Simulation summary

SiH3(ads) on I-precovered Mo(321) with an I areal density of 6.3 × 10^14 cm⁻², surface cell area 1.11 nm²
functional: optB88-vdW//rev-vdW-DF2
remark: the same calculation in rev-vdW-DF2 missed its lab check on clean surfaces
formation energy relative to SiH4(g) and H2(g): -1.30 eV
adsorption energy difference from the bare surface (positive if weaker): 0.95 eV

TiSi (space group Pnma), Ta incorporated on the Ti sublattice
functional: PBEsol on r²SCAN geometries
remark: not checked against measurements
heat of solution of tantalum (references: bulk Ta and bulk Ti): 0.51 eV

SiI4 adsorbed on bare monoclinic HfO2(-111), coverage 0.76 per nm², intact
functional: rev-vdW-DF2//r²SCAN+rVV10
remark: not checked against measurements; at best metastable, as a reacted form is lower in r2SCAN+rVV10
adsorbate binding energy Eb (more negative = stronger binding): -0.86 eV

α-cristobalite SiO2(101) with 4.9 Q³ silanols/nm², surface O atom (bonded to Si, and to Si of the adsorbate; 0.1 Å above the adsorbate-free surface's top heavy atom) beside the adsorbed product of the step O-SiH(NMe2)2* + H2O2 → O-Si(NMe2)2(OH)* + H2O (earlier: SiH(NMe2)3 binds at O-H and loses NMe2 as HNMe2), θ = 0.61 nm⁻²
functional: r²SCAN+rVV10
remark: the product may have lower forms
bond distance R(O–Si): 1.60 Å
length of the O-Si bond to the adsorbed species: 1.61 Å

Ti (space group P6_3/mmc), Ar_i diffusion, (001) plane, fastest direction, P_Ar = 1 bar, dilute-solution assumption, ignoring compound formation
functional: PBEsol + harmonic transition-state theory on rescaled r²SCAN geometries and vibrations
remark: not checked against measurements
base-10 logarithm of the permeability in atoms per meter per second at 100 °C: -73.0
base-10 logarithm of the permeability in atoms per meter per second at 400 °C: -33.3
base-10 logarithm of the permeability in atoms per meter per second at 800 °C: -14.8

4H-SiC(0001), with one OH on each top Si atom, reaction O-H* + Si2Cl6 → O-Si(SiCl3)Cl2* + HCl (first ligand exchange; SiCl3 = trichlorosilyl), 0.98 nm² cell
functional: HSE06-D3(BJ)//r²SCAN+rVV10
remark: r2SCAN+rVV10 missed its lab check on barriers; on the hexagonally stacked one of this polytype's two terraces
activation energy Ea measured from the adsorbed state: 1.75 eV
relative energy of the TS (separated reactants = 0): 1.13 eV
transition-state energy relative to the adsorbed products: 1.63 eV
overall barrier for reaction and desorption, taken as the largest uphill energy difference from any earlier to any later state: 1.75 eV

gaseous TiCl3Br, name: bromotrichlorotitanium
functional: binary-encounter-Bethe (BEB) theory on G0W0 levels//ωB97X-D3(BJ)
remark: not checked against measurements
total electron impact ionisation cross-section at 100 eV: 16.6 Å²
total electron impact ionisation cross-section at 200 eV: 12.8 Å²
total electron impact ionisation cross-section at 500 eV: 7.39 Å²
total electron impact ionisation cross-section at 1000 eV: 4.44 Å²

hydroxylated β-Ga2O3(010) surface with 5.8 terminal and 5.8 bridging OH groups per nm², C atom (in C2H5Ga; bonded to 3 H and C) of the adsorbed product of the step O-H* + O-GaEt2* → (O)2GaEt* + C2H6 (earlier: GaEt3 binds at O-H and loses Et as C2H6), θ = 0.73 nm⁻²
functional: r²SCAN+rVV10
remark: the product may have lower forms
bond distance R(C–H): 1.09 Å
internuclear distance of the carbon-carbon bond: 1.53 Å
height along the surface normal, measured from the adsorbate-free slab's topmost heavy atom: 2.3 Å

wet chemical oxidation of the Cd-S bond in CdS (cluster model Cd(OH)(H2O)2-SH) by aqueous H2O2, 3 extra explicit H2O, [etchant] = 1 M, multistep oxidation pathway
functional: LC-ωPBE-D3(BJ)/SMD//B3LYP-D4
remark: this method missed its lab check; includes the metal's uptake of water; the metal may hold too few waters
Gibbs free energy of the reactant complex relative to the separated reactants at 25 °C: -1.0 kJ mol⁻¹
Gibbs energy of the first transition state relative to the separated reactants (Cd-O forms and Cd-O breaks, 25 °C): 22.6 kJ/mol
G(intermediate) − G(separated reactants) at 25 °C (bond intact, new non-aqua ligand on the metal): 2.3 kJ mol⁻¹
Gibbs free energy change from the free reactants to the second transition state (S–O bond forms as the Cd–S and O–O bonds break and hydrogen is transferred) at 25 °C: 149.3 kJ mol⁻¹
Gibbs free energy of the product complex relative to the separated reactants at 25 °C: -148.1 kJ mol⁻¹

hydroxylated wurtzite ZnO(0001) (5.6 bridging OH/nm²), C atom (bonded to 3 H and N; one of 4 alike) of intact adsorbed SiMe2(NMe2)2, θ = 0.92 nm⁻²
functional: HSE06 ΔSCF on r²SCAN+rVV10 geometries
remark: not checked against measurements; the slab has an unscreened polarization field; a bond of the surface opens
C 1s core-electron binding energy shift (ΔCEBE) from C with 3 H and one N as bonded neighbors in an isolated Me2Si(NMe2)2 molecule: -2.06 eV

Si(111) surface with each outermost Si atom capped by one Cl atom, O atom (in O2Ru; bonded to Ru) of reacted RuO4 (split into ClO2Ru (with Cl from the slab, on Si) and 2 × O (on Si)), θ = 0.87 nm⁻²
functional: HSE06 ΔSCF on r²SCAN+rVV10 geometries
remark: not checked against measurements; other products may be lower; less sure, as electrons probably drifted into a level that the hole pulls down
O 1s core-electron binding energy shift (ΔCEBE) relative to O bound to Ru in an isolated RuO4 molecule: -2.22 eV

Ni3Si (space group Pm-3m), interstitial Cu
functional: optB86b-vdW on r²SCAN geometries
remark: not checked against measurements; it pushes an atom of Ni off its site
heat of solution of Cu from bulk copper: 3.67 eV

InGaZnO4 (space group P2/m), N incorporated on the O sublattice next to a Zn-site vacancy, cations ordered, O site, first shell of 2 Ga + 2 Zn with mean distance 2.03 Å, m_tot = 0 μB at q = -1 and 1 μB at q = -2, metastable (not lowest-energy) state at q = -1
functional: HSE06 + one-dimensional multiphonon theory
remark: one charge is never the lowest (negative U); a lower electronic state was found; near or past the s-wave limit, so it only shows fast capture; such values missed their lab check badly, and real capture can be far faster
direct NMP hole capture cross section, 300 K, charge state -2: 1.6e-13 cm²
direct NMP hole capture cross section, 150 K, charge state -2: 3.4e-13 cm²
direct NMP hole capture cross section, 450 K, charge state -2: 9.8e-14 cm²
direct multiphonon rate coefficient for hole capture at T = 300 K into the defect with initial charge q = -2: 1.3e-06 cm³/s
Ea of the hole-capture cross-section σp(T) around 300 K (initial charge state q = -2): -0.03 eV

Mo3Si (space group Pm-3n), N atoms randomly occupying interstitial sites, defect-to-lattice-site ratio 6.2:100
functional: LDA on PBEsol geometries
density of states at the Fermi level: 0.51 states/(eV atom)

interstitial hydrogen in amorphous indium gallium zinc oxide (In:Ga:Zn = 5:1:3), EF − E_CBM = 0, Δμ = 0 with respect to ½H2
functional: HSE06
remark: a learned potential made the glass; the activation energy is too high, to judge by measurements
standard deviation across samples of the minimum formation energy plus long-range diffusion barrier, charge +1: 0.07 eV

[Ce(H2NSO3)(H2O)8]²⁺(aq), tricapped trigonal prismatic, doublet, ligand bound by 1 sulfuryl O; ligand, in any protonation state: sulfamate
functional: B3LYP-D4/C-PCM with no outer waters
highest harmonic frequency: 3842 1/cm